DFT results

ordered La2Si1.5Ge0.5O7 (No. 6)
functional: r2SCAN+rVV10
me*: 0.60 m₀